DFT results

We ran r²SCAN on rhombohedral Ac6OsO12 in R-3 and found that its mass density is 8.66 g/cc, its formation energy with respect to competing phases is 12 meV per atom and its cohesive energy per atom is 6.47 eV atom⁻¹.

We ran r²SCAN on HfCuSiAs in P4/nmm and found that its mass density is 9.03 g/cc, its formation energy with respect to competing phases is 12 meV per atom, its cohesive energy per atom is 5.04 eV atom⁻¹ and its DOS(E_F) is 0.15 per eV per atom.

When ErNiSb2 in P4/nmm is calculated with r²SCAN, the mass density is 8.97 g/cc, the formation energy with respect to competing phases is 75 meV per atom and the DOS(E_F) is 0.53 per eV per atom.

When trigonal ordered Ga0.5Al0.5N in P3m1 is calculated with rev-vdW-DF2, the mass density is 4.67 g/cc and the formation energy with respect to competing phases is 9 meV per atom.

When hexagonal Ti2InN in P63/mmc is calculated with r²SCAN, the mass density is 6.52 g/cc, the formation energy with respect to competing phases is -39 meV per atom, the cohesive energy per atom is 5.35 eV atom⁻¹ and the DOS(E_F) is 0.54 per eV per atom. Measurements on Ti2InN (P63/mmc) find a density of 6.54 g/cm³ (theoretical density from lattice parameters).

When orthorhombic LiZnGe in Imm2 is calculated with r²SCAN, the mass density is 4.88 g/cc, the formation energy with respect to competing phases is 50 meV per atom, the cohesive energy per atom is 2.53 eV atom⁻¹ and the DOS(E_F) is 0.17 per eV per atom.

When orthorhombic Rb2S5 in P212121 is calculated with r2SCAN+rVV10, the mass density is 2.83 g/cc, the formation energy with respect to competing phases is -17 meV per atom and the cohesive energy per atom is 3.18 eV atom⁻¹. When Rb2S5 (P212121) is measured, the density is 2.618 g/cm³ (orthorhombic).

We ran r²SCAN on Hg3BeS4 in I-42m and found that its mass density is 6.84 g/cc, its formation energy with respect to competing phases is 50 meV per atom and its cohesive energy per atom is 2.56 eV atom⁻¹.

We ran r2SCAN+rVV10 on rhombohedral C60 polymer (C) in R-3m and found that its mass density is 2.02 g/cc, its formation energy with respect to competing phases is 436 meV per atom and its cohesive energy per atom is 7.27 eV atom⁻¹. Experimentally, C (diamond, Fd-3m) has a cohesive energy of 170.9 kcal/mol (heat of sublimation). Experimentally, C (lonsdaleite (hexagonal diamond), P63/mmc) has a density of 3.51 g/cm³ (calculated density).

When hexagonal ZnIn2S4 in P3m1 is calculated with r2SCAN+rVV10, the mass density is 4.42 g/cc and the cohesive energy per atom is 3.52 eV atom⁻¹. In the lab, ZnIn2S4 (layered hexagonal) shows a density of 4.38 g/cm³.

We ran r2SCAN+U on monoclinic Ce3VO6 in P21/c and found that its mass density is 6.68 g/cc, its formation energy with respect to competing phases is 123 meV per atom and its DOS(E_F) is 0.73 per eV per atom.

We ran r²SCAN on orthorhombic Sr2Pd3Tl5 in Cmc21 and found that its mass density is 10.17 g/cc, its formation energy with respect to competing phases is 11 meV per atom, its cohesive energy per atom is 3.06 eV atom⁻¹ and its DOS(E_F) is 0.51 per eV per atom.

When monoclinic InNb3O9 in Cc is calculated with r²SCAN, the mass density is 5.57 g/cc, the formation energy with respect to competing phases is 33 meV per atom and the cohesive energy per atom is 6.32 eV atom⁻¹.

We ran r²SCAN on Ag2GaBS4 in I-4 and found that its mass density is 4.69 g/cc, its formation energy with respect to competing phases is 20 meV per atom and its cohesive energy per atom is 3.81 eV atom⁻¹.

We ran r2SCAN+rVV10 on monoclinic Sc3In2Te6 in C2/m and found that its mass density is 5.52 g/cc, its formation energy with respect to competing phases is 41 meV per atom, its cohesive energy per atom is 4.04 eV atom⁻¹ and its DOS(E_F) is 0.29 per eV per atom.

When monoclinic ordered CuAlTe0.5S1.5 in C2 is calculated with r²SCAN, the mass density is 4.13 g/cc, the formation energy with respect to competing phases is 46 meV per atom and the cohesive energy per atom is 4.05 eV atom⁻¹.

When tetragonal GdCo2B2 in I4/mmm is calculated with r²SCAN, the mass density is 8.21 g/cc, the formation energy with respect to competing phases is -65 meV per atom, the cohesive energy per atom is 5.66 eV atom⁻¹ and the DOS(E_F) is 0.33 per eV per atom.

We ran r²SCAN on orthorhombic ThBN in Cmcm and found that its mass density is 10.56 g/cc, its formation energy with respect to competing phases is 1 meV per atom, its cohesive energy per atom is 6.98 eV atom⁻¹ and its DOS(E_F) is 0.27 per eV per atom.

When D023 ZrAl3 in I4/mmm is calculated with r²SCAN, the mass density is 4.15 g/cc, the formation energy with respect to competing phases is -70 meV per atom, the cohesive energy per atom is 4.64 eV atom⁻¹ and the DOS(E_F) is 0.24 per eV per atom. Measurements on it find a density of 4.1 g/cm³ (tetragonal).

When MgZn7O8 in P3m1 is calculated with r2SCAN+rVV10, the mass density is 5.41 g/cc, the formation energy with respect to competing phases is 15 meV per atom and the cohesive energy per atom is 4.09 eV atom⁻¹.

We ran r²SCAN on cubic CoBe2 in Fd-3m and found that its mass density is 5.10 g/cc, its formation energy with respect to competing phases is 30 meV per atom, its cohesive energy per atom is 4.30 eV atom⁻¹ and its DOS(E_F) is 0.66 per eV per atom.

We ran r2SCAN+rVV10 on tetragonal YZnAsO in P4/nmm and found that its mass density is 6.00 g/cc, its formation energy with respect to competing phases is -39 meV per atom and its cohesive energy per atom is 5.05 eV atom⁻¹.

When cubic Rb2LiTbCl6 in Fm-3m is calculated with r²SCAN, the mass density is 3.28 g/cc and the formation energy with respect to competing phases is 4 meV per atom.

We ran r²SCAN on rhombohedral ScTi4S8 in R-3m and found that its mass density is 3.32 g/cc, its formation energy with respect to competing phases is 7 meV per atom, its cohesive energy per atom is 5.26 eV atom⁻¹ and its DOS(E_F) is 0.49 per eV per atom.